First-principles data

| formula | space group | system | method | remark | substitution energy [eV] |
|---|---|---|---|---|---|
| Rb | Im-3m | K substituting for Rb, 1 in 32 | SevenNet-l3i5 (machine-learned potential) | - | 0.00 |
| ordered HfS$_{0.5}$Se$_{1.5}$ | P$\bar{3}$m1, #164 | substitutional phosphorus impurity at the sulfur site, 1 out of 6 | DFT (LDA) | doubtful: it includes the strain energy of another functional's geometry | 2.33 |
| InGa5N6 | Cm | C substituting for N (site 1 of 6), 1 in 18 | PBE+D3 | doubtful: it includes the strain energy of another functional's geometry | 3.30 |
| ordered Mg$_{0.75}$Zn$_{0.25}$O | P2/m, #10 | substitutional copper impurity at the zinc site, 1 out of 4 | DFT (r2SCAN) | - | 2.02 |